Relaxed structures from a DFT study of Pd on Ge's site at the Lomer edge dislocation in Ge (Fd-3m)

They can include metastable forms and reference structures, such as a clean host or a free molecule. Learned potentials proposed many of the starting structures, and made any amorphous part.

The defect in the dipole's cell (Ge559Pd, charge +2), relaxed in r2SCAN:
560
Lattice="19.962 -20.1924 -2.0262 19.9653 20.1924 1.9898 0 0 16.0607" pbc="T T T"
Ge 30.615 -4.792 -0.253
Ge 26.406 -4.935 -0.063
Ge 34.814 -4.938 -0.061
Ge 20.06 -18.037 -0.018
Ge 22.159 -16.595 -0.025
Ge 18.178 -16.544 -0.017
Ge 20.505 -12.272 -0.024
Ge 24.507 -12.275 -0.025
Ge 16.602 -12.215 -0.02
Ge 12.664 -12.093 -0.014
Ge 10.645 -10.771 -0.011
Ge 14.671 -10.77 -0.018
Ge 18.573 -10.795 -0.023
Ge 22.509 -10.817 -0.026
Ge 26.569 -10.85 -0.027
Ge 8.647 -6.779 -0.006
Ge 12.643 -6.778 -0.014
Ge 16.522 -6.61 -0.02
Ge 20.4 -6.484 -0.027
Ge 24.439 -6.437 -0.033
Ge 28.563 -6.304 -0.048
Ge 32.658 -6.309 -0.04
Ge 10.644 -5.481 -0.01
Ge 6.778 -5.269 -0.006
Ge 14.512 -5.269 -0.014
Ge 18.361 -5.052 -0.022
Ge 22.343 -5.024 -0.03
Ge 9.4 -1.315 -0.011
Ge 11.891 -1.316 -0.008
Ge 5.65 -0.821 -0.002
Ge 15.64 -0.821 -0.017
Ge 1.621 -0.741 0.002
Ge 19.674 -0.742 -0.021
Ge 23.719 -0.68 -0.032
Ge 37.504 -0.678 -0.035
Ge 30.612 -3.233 1.845
Ge 28.245 -1.948 1.934
Ge 32.977 -1.947 1.936
Ge 19.676 -19.446 1.985
Ge 22.346 -15.162 1.985
Ge 18.375 -15.132 1.99
Ge 20.407 -13.697 1.986
Ge 24.431 -13.739 1.982
Ge 16.524 -13.587 1.986
Ge 10.645 -9.434 1.998
Ge 14.67 -9.429 1.99
Ge 18.573 -9.398 1.985
Ge 22.513 -9.362 1.979
Ge 26.573 -9.343 1.977
Ge 30.61 -9.33 1.976
Ge 8.627 -8.11 2.001
Ge 12.662 -8.109 1.994
Ge 16.6 -7.982 1.989
Ge 20.5 -7.913 1.982
Ge 24.51 -7.908 1.974
Ge 28.584 -7.822 1.963
Ge 10.645 -4.18 1.997
Ge 6.874 -3.908 2.003
Ge 14.418 -3.908 1.992
Ge 18.168 -3.634 1.983
Ge 22.16 -3.589 1.976
Ge 26.284 -3.489 1.959
Ge 34.937 -3.491 1.963
Ge 8.874 -2.603 1.996
Ge 12.418 -2.605 1.999
Ge 5.195 -2.217 2.003
Ge 16.096 -2.216 1.992
Ge 20.055 -2.15 1.987
Ge 24.084 -2.103 1.974
Ge 37.135 -2.103 1.966
Ge 8.284 1.972 2.001
Ge 13.009 1.971 1.996
Ge 4.119 2.111 2.004
Ge 17.176 2.11 1.993
Ge 21.197 2.153 1.987
Ge 25.14 2.22 1.982
Ge 36.085 2.225 1.976
Ge 28.838 2.587 1.959
Ge 32.384 2.586 1.964
Ge 10.645 3.245 1.999
Ge 6.311 3.496 1.999
Ge 14.98 3.495 1.998
Ge 19.096 3.598 1.996
Ge 23.08 3.645 1.998
Ge 26.838 3.896 1.985
Ge 34.383 3.896 1.971
Ge 30.611 4.165 1.973
Ge 8.624 7.83 1.998
Ge 12.67 7.83 1.998
Ge 16.749 7.917 1.997
Ge 20.752 7.92 1.994
Ge 24.653 7.976 1.989
Ge 28.592 8.098 1.983
Ge 10.646 9.341 1.994
Ge 14.685 9.343 1.998
Ge 18.746 9.374 1.997
Ge 22.683 9.398 1.993
Ge 26.584 9.42 1.988
Ge 24.735 13.582 1.991
Ge 20.857 13.708 1.997
Ge 16.82 13.754 1.996
Ge 22.895 15.14 1.991
Ge 18.914 15.168 1.99
Ge 30.609 -4.772 3.928
Ge 20.053 -18.042 3.997
Ge 18.167 -16.555 3.991
Ge 22.153 -16.597 3.989
Ge 20.508 -12.268 3.991
Ge 24.508 -12.271 3.99
Ge 16.601 -12.215 3.995
Ge 12.663 -12.095 4.002
Ge 10.645 -10.771 4.005
Ge 14.67 -10.771 3.997
Ge 18.573 -10.794 3.992
Ge 22.512 -10.813 3.989
Ge 26.574 -10.842 3.987
Ge 8.646 -6.779 4.009
Ge 12.643 -6.778 4.001
Ge 16.524 -6.609 3.995
Ge 20.404 -6.483 3.988
Ge 24.439 -6.443 3.984
Ge 28.562 -6.306 3.971
Ge 32.657 -6.307 3.974
Ge 10.644 -5.481 4.005
Ge 6.777 -5.269 4.009
Ge 14.513 -5.269 4.001
Ge 18.365 -5.052 3.993
Ge 22.348 -5.024 3.987
Ge 26.41 -4.944 3.976
Ge 34.809 -4.945 3.977
Ge 9.4 -1.315 4.004
Ge 11.891 -1.316 4.007
Ge 5.644 -0.822 4.013
Ge 15.645 -0.822 3.998
Ge 1.61 -0.745 4.016
Ge 19.682 -0.745 3.994
Ge 23.731 -0.693 3.985
Ge 37.49 -0.693 3.981
Ge 27.841 -0.562 3.969
Ge 33.381 -0.561 3.973
Ge 7.869 0.555 4.008
Ge 13.42 0.556 4.003
Ge 3.763 0.693 4.01
Ge 17.528 0.693 4.001
Ge 21.577 0.747 3.996
Ge 25.613 0.824 3.988
Ge 35.609 0.826 3.975
Ge 29.364 1.316 3.98
Ge 31.857 1.316 3.983
Ge 10.646 4.78 4.007
Ge 6.444 4.958 4.008
Ge 14.85 4.957 4.005
Ge 18.91 5.031 4.002
Ge 22.883 5.057 4.002
Ge 26.74 5.259 3.989
Ge 34.481 5.26 3.979
Ge 30.612 5.466 3.982
Ge 8.596 6.313 4.006
Ge 12.695 6.312 4.005
Ge 16.823 6.453 4.006
Ge 20.85 6.493 4.005
Ge 24.731 6.604 3.999
Ge 28.613 6.766 3.99
Ge 32.609 6.768 3.982
Ge 14.684 10.848 4.005
Ge 18.744 10.829 4.004
Ge 22.683 10.795 4.001
Ge 26.586 10.762 3.996
Ge 24.656 12.21 3.997
Ge 16.746 12.282 3.999
Ge 20.755 12.278 4.002
Ge 12.676 12.366 3.993
Ge 19.098 16.604 4.001
Ge 23.09 16.558 4.001
Ge 21.203 18.043 3.994
Ge 19.676 -19.446 6.003
Ge 22.344 -15.163 5.997
Ge 18.373 -15.134 5.997
Ge 20.405 -13.698 5.995
Ge 24.429 -13.74 5.994
Ge 16.523 -13.588 6.001
Ge 10.645 -9.434 6.013
Ge 14.671 -9.428 6.004
Ge 18.574 -9.397 6
Ge 22.514 -9.361 5.997
Ge 26.579 -9.336 5.995
Ge 30.61 -9.33 5.994
Ge 8.627 -8.11 6.016
Ge 12.662 -8.109 6.009
Ge 16.601 -7.982 6.004
Ge 20.502 -7.913 5.998
Ge 24.512 -7.908 5.996
Ge 28.591 -7.814 5.993
Ge 10.645 -4.18 6.013
Ge 6.873 -3.908 6.018
Ge 14.418 -3.908 6.007
Ge 18.17 -3.635 5.999
Ge 22.161 -3.593 5.996
Ge 26.281 -3.493 5.993
Ge 34.94 -3.494 5.996
Ge 30.611 -3.243 5.994
Ge 8.873 -2.603 6.011
Ge 12.417 -2.605 6.014
Ge 5.193 -2.218 6.019
Ge 16.097 -2.217 6.007
Ge 20.057 -2.15 6.005
Ge 24.084 -2.105 5.999
Ge 37.134 -2.105 5.99
Ge 28.247 -1.962 5.994
Ge 32.972 -1.962 5.995
Ge 8.281 1.971 6.016
Ge 13.01 1.971 6.01
Ge 4.114 2.109 6.019
Ge 17.178 2.109 6.007
Ge 21.202 2.15 6.002
Ge 25.158 2.211 5.999
Ge 36.062 2.213 5.99
Ge 28.838 2.597 5.993
Ge 32.383 2.595 5.997
Ge 10.644 3.244 6.013
Ge 6.308 3.496 6.014
Ge 14.982 3.494 6.013
Ge 19.1 3.596 6.01
Ge 23.088 3.636 6.009
Ge 26.838 3.903 6.002
Ge 34.38 3.903 5.988
Ge 30.61 4.173 5.995
Ge 8.624 7.832 6.014
Ge 12.67 7.831 6.013
Ge 16.747 7.92 6.014
Ge 20.749 7.923 6.009
Ge 24.654 7.977 6.005
Ge 28.593 8.096 5.998
Ge 10.647 9.342 6.01
Ge 14.682 9.348 6.013
Ge 18.744 9.376 6.011
Ge 22.683 9.398 6.009
Ge 26.586 9.419 6.003
Ge 24.732 13.583 6.006
Ge 16.818 13.748 6.01
Ge 20.852 13.708 6.011
Ge 22.891 15.139 6.006
Ge 18.908 15.169 6.007
Ge 20.057 -18.038 8.013
Ge 22.157 -16.595 8.004
Ge 18.175 -16.546 8.001
Ge 20.505 -12.271 8.005
Ge 24.507 -12.273 8.001
Ge 16.602 -12.215 8.011
Ge 12.664 -12.093 8.017
Ge 10.644 -10.771 8.02
Ge 14.671 -10.77 8.011
Ge 18.572 -10.795 8.007
Ge 22.509 -10.816 8.003
Ge 26.571 -10.845 8.001
Ge 8.646 -6.779 8.024
Ge 12.643 -6.778 8.016
Ge 16.524 -6.609 8.01
Ge 20.403 -6.484 8.005
Ge 24.439 -6.443 8.005
Ge 28.562 -6.307 8.014
Ge 32.658 -6.307 8.017
Ge 10.644 -5.481 8.02
Ge 6.777 -5.269 8.024
Ge 14.513 -5.269 8.016
Ge 18.364 -5.052 8.01
Ge 22.347 -5.024 8.009
Ge 26.409 -4.945 8.011
Ge 34.808 -4.945 8.013
Ge 9.399 -1.315 8.019
Ge 11.891 -1.316 8.021
Ge 5.644 -0.822 8.028
Ge 15.645 -0.822 8.013
Ge 1.61 -0.745 8.033
Ge 19.682 -0.745 8.01
Ge 23.731 -0.694 8.008
Ge 37.49 -0.692 8.004
Ge 27.84 -0.562 8.016
Ge 33.38 -0.562 8.02
Ge 7.869 0.555 8.022
Ge 13.42 0.555 8.018
Ge 3.762 0.693 8.025
Ge 17.528 0.693 8.016
Ge 21.578 0.746 8.013
Ge 25.613 0.825 8.014
Ge 35.608 0.826 8.001
Ge 29.363 1.316 8.007
Ge 31.856 1.316 8.01
Ge 10.646 4.779 8.02
Ge 6.442 4.959 8.021
Ge 14.85 4.957 8.019
Ge 18.91 5.03 8.016
Ge 22.882 5.058 8.01
Ge 26.74 5.259 8.011
Ge 34.48 5.26 8
Ge 30.611 5.466 8.008
Ge 8.596 6.313 8.02
Ge 12.695 6.312 8.02
Ge 16.823 6.452 8.019
Ge 20.849 6.494 8.014
Ge 24.731 6.604 8.014
Ge 28.612 6.766 8.007
Ge 32.608 6.767 8
Ge 18.743 10.829 8.019
Ge 22.681 10.796 8.016
Ge 26.585 10.762 8.01
Ge 14.678 10.855 8.02
Ge 24.655 12.21 8.011
Ge 16.744 12.284 8.02
Ge 20.752 12.279 8.018
Ge 12.665 12.378 8.022
Ge 19.096 16.6 8.02
Ge 23.087 16.557 8.017
Ge 21.199 18.042 8.011
Ge 30.609 -4.772 8.061
Ge 19.686 -19.443 10.018
Ge 22.346 -15.161 10.013
Ge 18.373 -15.134 10.016
Ge 20.405 -13.699 10.011
Ge 24.431 -13.739 10.009
Ge 16.523 -13.588 10.017
Ge 10.645 -9.434 10.028
Ge 14.67 -9.429 10.019
Ge 18.573 -9.398 10.014
Ge 22.511 -9.363 10.011
Ge 26.571 -9.346 10.009
Ge 30.609 -9.331 10.012
Ge 8.626 -8.11 10.031
Ge 12.662 -8.109 10.024
Ge 16.599 -7.982 10.019
Ge 20.499 -7.914 10.014
Ge 24.508 -7.911 10.015
Ge 28.579 -7.828 10.02
Ge 10.645 -4.18 10.028
Ge 6.873 -3.908 10.033
Ge 14.417 -3.908 10.022
Ge 18.167 -3.634 10.015
Ge 22.159 -3.589 10.015
Ge 26.284 -3.49 10.025
Ge 34.937 -3.49 10.03
Ge 8.873 -2.603 10.026
Ge 12.417 -2.605 10.03
Ge 5.195 -2.217 10.034
Ge 16.095 -2.217 10.023
Ge 20.054 -2.15 10.021
Ge 24.084 -2.104 10.023
Ge 37.134 -2.102 10.015
Ge 8.282 1.971 10.03
Ge 13.008 1.971 10.025
Ge 4.117 2.111 10.033
Ge 17.175 2.11 10.022
Ge 21.196 2.153 10.017
Ge 25.138 2.221 10.015
Ge 36.081 2.222 10.007
Ge 28.837 2.588 10.026
Ge 32.383 2.586 10.03
Ge 10.645 3.244 10.027
Ge 6.31 3.496 10.028
Ge 14.98 3.495 10.026
Ge 19.097 3.596 10.024
Ge 23.079 3.645 10.017
Ge 26.837 3.896 10.019
Ge 34.382 3.896 10.005
Ge 30.61 4.165 10.016
Ge 8.623 7.831 10.027
Ge 12.67 7.831 10.027
Ge 16.747 7.92 10.024
Ge 20.75 7.92 10.023
Ge 24.652 7.976 10.021
Ge 28.591 8.098 10.014
Ge 10.646 9.341 10.03
Ge 14.681 9.349 10.027
Ge 18.744 9.375 10.026
Ge 22.681 9.398 10.023
Ge 26.583 9.42 10.018
Ge 24.732 13.583 10.02
Ge 16.818 13.749 10.032
Ge 20.852 13.709 10.028
Ge 22.89 15.139 10.023
Ge 18.907 15.169 10.029
Ge 30.61 -3.234 10.144
Ge 28.243 -1.947 10.053
Ge 32.974 -1.948 10.056
Ge 20.059 -18.036 12.028
Ge 22.159 -16.595 12.02
Ge 18.172 -16.548 12.021
Ge 20.505 -12.272 12.021
Ge 24.507 -12.275 12.018
Ge 16.602 -12.215 12.025
Ge 12.664 -12.093 12.032
Ge 26.569 -10.85 12.016
Ge 10.645 -10.771 12.035
Ge 14.671 -10.77 12.027
Ge 18.573 -10.795 12.022
Ge 22.509 -10.818 12.019
Ge 8.646 -6.779 12.039
Ge 12.642 -6.778 12.031
Ge 16.521 -6.61 12.025
Ge 20.399 -6.484 12.019
Ge 24.436 -6.439 12.019
Ge 28.56 -6.311 12.027
Ge 32.653 -6.304 12.035
Ge 10.643 -5.481 12.035
Ge 6.778 -5.269 12.039
Ge 14.511 -5.269 12.031
Ge 18.36 -5.052 12.025
Ge 22.341 -5.025 12.025
Ge 26.403 -4.939 12.049
Ge 9.4 -1.315 12.034
Ge 11.891 -1.316 12.037
Ge 5.649 -0.821 12.043
Ge 15.64 -0.821 12.028
Ge 1.619 -0.741 12.047
Ge 19.672 -0.742 12.025
Ge 23.718 -0.68 12.024
Ge 37.502 -0.679 12.022
Ge 7.872 0.557 12.038
Ge 13.418 0.556 12.033
Ge 3.768 0.694 12.039
Ge 17.522 0.694 12.031
Ge 21.568 0.748 12.026
Ge 25.601 0.839 12.018
Ge 35.618 0.839 12.007
Ge 29.357 1.277 12.025
Ge 31.862 1.277 12.028
Ge 10.646 4.779 12.035
Ge 6.443 4.958 12.036
Ge 14.849 4.957 12.033
Ge 18.909 5.03 12.03
Ge 22.882 5.056 12.028
Ge 26.739 5.257 12.025
Ge 34.481 5.258 12.014
Ge 30.611 5.471 12.02
Ge 8.596 6.312 12.035
Ge 12.695 6.312 12.034
Ge 16.823 6.452 12.032
Ge 20.85 6.492 12.031
Ge 24.731 6.603 12.029
Ge 28.61 6.767 12.022
Ge 32.61 6.768 12.013
Ge 14.683 10.849 12.037
Ge 18.744 10.829 12.035
Ge 22.682 10.795 12.031
Ge 26.584 10.761 12.025
Ge 24.655 12.21 12.026
Ge 16.745 12.283 12.041
Ge 20.754 12.279 12.034
Ge 19.097 16.604 12.04
Ge 23.089 16.558 12.033
Ge 21.201 18.043 12.028
Ge 34.81 -4.934 12.052
Ge 27.783 -0.571 12.08
Ge 33.432 -0.573 12.089
Ge 12.672 12.369 12.052
Ge 30.598 -4.794 12.241
Ge 19.687 -19.443 14.033
Ge 22.347 -15.161 14.029
Ge 18.373 -15.134 14.032
Ge 20.405 -13.699 14.029
Ge 24.431 -13.74 14.027
Ge 16.524 -13.588 14.031
Ge 10.645 -9.434 14.043
Ge 14.67 -9.429 14.035
Ge 18.572 -9.398 14.03
Ge 22.51 -9.364 14.026
Ge 26.566 -9.354 14.025
Ge 30.609 -9.328 14.024
Ge 8.626 -8.11 14.046
Ge 12.662 -8.109 14.039
Ge 16.599 -7.982 14.034
Ge 20.499 -7.914 14.028
Ge 24.507 -7.912 14.025
Ge 28.564 -7.838 14.022
Ge 10.645 -4.18 14.043
Ge 6.877 -3.908 14.048
Ge 14.414 -3.909 14.038
Ge 18.156 -3.634 14.029
Ge 22.136 -3.584 14.025
Ge 26.268 -3.418 14.02
Ge 34.953 -3.416 14.03
Pd 30.612 -3.15 14.024
Ge 8.875 -2.603 14.041
Ge 12.416 -2.605 14.045
Ge 5.202 -2.216 14.049
Ge 16.089 -2.216 14.038
Ge 20.039 -2.149 14.035
Ge 24.055 -2.106 14.028
Ge 37.163 -2.106 14.022
Ge 28.328 -2.032 14.017
Ge 32.891 -2.026 14.036
Ge 8.284 1.972 14.046
Ge 13.008 1.972 14.04
Ge 4.119 2.111 14.049
Ge 17.174 2.111 14.037
Ge 21.196 2.155 14.032
Ge 25.14 2.219 14.03
Ge 36.081 2.221 14.021
Ge 28.844 2.588 14.023
Ge 32.378 2.587 14.028
Ge 10.645 3.244 14.043
Ge 6.311 3.496 14.044
Ge 14.98 3.495 14.042
Ge 19.096 3.597 14.04
Ge 23.083 3.642 14.039
Ge 26.841 3.893 14.033
Ge 34.379 3.894 14.018
Ge 30.61 4.17 14.025
Ge 8.624 7.83 14.043
Ge 12.669 7.829 14.042
Ge 16.749 7.917 14.039
Ge 20.751 7.92 14.039
Ge 24.653 7.976 14.035
Ge 28.591 8.098 14.029
Ge 10.646 9.34 14.046
Ge 14.685 9.342 14.041
Ge 18.745 9.373 14.042
Ge 22.682 9.398 14.039
Ge 26.584 9.42 14.033
Ge 24.733 13.582 14.036
Ge 20.855 13.709 14.043
Ge 16.817 13.755 14.048
Ge 22.893 15.14 14.038
Ge 18.912 15.169 14.046
Ge 27.791 -0.575 15.962
Ge 33.442 -0.567 15.972
Ge 13.418 0.557 16.049
Ge 17.522 0.694 16.047
Ge 21.569 0.749 16.043
Ge 25.604 0.836 16.043
Ge 35.622 0.843 16.034
Ge 29.36 1.276 16.022
Ge 31.864 1.278 16.026
Ge 14.849 4.957 16.049
Ge 18.909 5.031 16.046
Ge 22.883 5.056 16.044
Ge 26.739 5.257 16.036
Ge 34.482 5.258 16.026
Ge 30.612 5.471 16.031
Ge 16.823 6.452 16.049
Ge 20.851 6.492 16.048
Ge 24.731 6.604 16.044
Ge 28.61 6.767 16.037
Ge 32.611 6.768 16.029
Ge 22.683 10.795 16.046
Ge 26.585 10.761 16.041
Ge 24.656 12.21 16.042
Ge 20.755 12.278 16.048
Ge 23.1 16.559 16.048
Ge 21.218 18.045 16.041
Ge 7.873 0.557 16.053
Ge 3.77 0.694 16.055
Ge 10.646 4.78 16.051
Ge 6.444 4.958 16.052
Ge 8.596 6.312 16.052
Ge 12.695 6.312 16.051
Ge 14.69 10.839 16.05
Ge 18.746 10.827 16.05
Ge 16.748 12.28 16.05
Ge 12.69 12.355 16.051
Ge 19.121 16.61 16.051
